Simulation summary

Q: What does DFT (r2SCAN) give for the (110) facet of B<sub>5</sub>Ba<sub>10</sub>CuN<sub>12</sub> (No. 123)?
A: The work function is 2.20 eV.

Task: estimate the DFT (r2SCAN) result for the (111) surface of LaNi2As2 (P4/nmm) (no spin).
Answer: work function 3.97 eV